{"compound": "Mg₂NiIrO₆", "space_group": "P2₁/c, No. 14", "method": "DFT-HSE06", "calculated Eg (direct) [eV]": 0.77}
{"compound": "SrLaZnRuO₆", "space_group": "Pc, No. 7", "method": "DFT-HSE06", "calculated Eg (direct) [eV]": 2.79}
{"compound": "In2SiF6", "space_group": "Fmmm", "method": "DFT-HSE06", "calculated Eg (direct) [eV]": 3.77, "calculated fundamental gap including spin–orbit effects [eV]": 3.00}
{"compound": "Cs₂Hf(BO₃)₂", "space_group": "R3̄m, No. 166", "method": "DFT-HSE06", "calculated Eg (direct) [eV]": 5.71, "calculated fundamental gap including spin–orbit effects [eV]": 5.71, "calculated direct band gap with SOC [eV]": 5.71}
{"compound": "Ca₂SeAt₂", "space_group": "R3̄m, No. 166", "method": "DFT-HSE06", "calculated Eg (direct) [eV]": 3.73, "calculated fundamental gap including spin–orbit effects [eV]": 2.36, "calculated direct band gap with SOC [eV]": 2.82}
{"compound": "BiPO₄ (bismuth phosphate)", "space_group": "Pmn2₁, No. 31", "method": "DFT-HSE06", "calculated Eg (direct) [eV]": 4.84, "calculated fundamental gap including spin–orbit effects [eV]": 3.67, "calculated direct band gap with SOC [eV]": 3.82, "measured": "BiPO4 (phase not stated): band gap = 3.7 eV"}
{"compound": "Rb₃FeSe₄", "space_group": "C2, No. 5", "method": "DFT-HSE06", "calculated Eg (direct) [eV]": 1.81}
{"compound": "C₁₇H₁₆N₂O₅", "space_group": "Cc, No. 9", "method": "DFT-HSE06", "calculated Eg (direct) [eV]": 2.49, "calculated fundamental gap including spin–orbit effects [eV]": 2.49}
{"compound": "RbNa₂Cu₃P₂", "space_group": "R3̄m, No. 166", "method": "DFT-HSE06", "calculated Eg (direct) [eV]": 1.31, "calculated fundamental gap including spin–orbit effects [eV]": 1.29}
{"compound": "Mn₆O₅F₇", "space_group": "P1, No. 1", "method": "DFT-HSE06", "calculated Eg (direct) [eV]": 0.29}
{"compound": "BaAl₄O₇", "space_group": "Pnma, No. 62", "method": "DFT-HSE06", "calculated Eg (direct) [eV]": 6.14, "calculated fundamental gap including spin–orbit effects [eV]": 6.03}
{"compound": "Pb6LaO7Cl", "space_group": "C2/m", "method": "DFT-HSE06", "calculated Eg (direct) [eV]": 3.12, "calculated fundamental gap including spin–orbit effects [eV]": 2.88, "calculated direct band gap with SOC [eV]": 3.05}